1. AlCu$_{2}$ (I4/mmm, no. 139): PBEsol density of states within about 0.2 eV of the Fermi level 0.235 states/eV per atom, mean Fermi velocity 10.45 10⁵ m/s, shear modulus (Hill average) 44.75 GPa, Young's modulus (Hill average) 121.7 GPa, Poisson's ratio (Hill average) 0.360